With HSEsol, we obtain for CaP in No. 189 a magnetic moment per atom of 0.00 Bohr magnetons per atom.
Calculations on PtB in No. 187 with DFT-PBE yield a magnetic moment per atom of 0.00 Bohr magnetons per atom.